Computed values

P-for-Ni substitution at the Σ9 (221)[1-10] STGB of CsCl-type NiAl, solute on the Ni site 1.3 Å away from the interface plane, boundary area of 0.74 nm² per solute atom / r²SCAN (remark: not checked against measurements) / bulk-to-segregation-site energy difference for the solute, substitutional in bulk NiAl as reference (negative = exothermic segregation) -1.77 eV